According to PBEsol, VNb3Si2C2 (space group P3m1) (cell parameters taken from Nb3VGa2C2) has a calculated band gap E_g of 0.00 eV.